First-principles data

AcInGe in Imma, (112) surface
functional: r2SCAN
work function Φ: 3.64 eV